TiRuAuPt in Pmmm by AM05 -> average volume per atom 14.7 Å^3/atom